Computed values

Compound & System & Theory & Si-F separation at the saddle point (bond formed in the reaction) [Å] & Interatomic Si-F distance in the activated complex (bond cleaved by the reaction) [Å] & Si-Si distance at the transition state, a bond that the reaction breaks [Å] & Lower bound on the barrier's imaginary frequency along the reaction coordinate at the transition state [cm-1] \\
\hline
Si(100)-(2×1), with one F on each dimer atom & etch step (*Si)SiF3 + *Si-F → *Si + *Si + SiF4(g) (SiF4 leaving, with a neighbour's F; once the site has reacted with 2 F2), 1.18 nm² cell & r2SCAN+rVV10 & 1.66 & 2.11 & 2.94 & 163 \\